compound & space group & measured & method & computed widest band gap in the vicinity of the Fermi level [eV] & computed energy gap between occupied and unoccupied states [eV] \\
\hline
Ruddlesden–Popper Sr3Ti2O7 & I4/mmm & band gap 3.2 eV (layered perovskite) & B1WC & 3.274 & 3.274 \\
Zn$_{4}$P$_{6}$N$_{12}$O & I$\bar{4}$3m, no. 217 & - & GW (G0W0 from r2SCAN) & 4.806 & 4.806 \\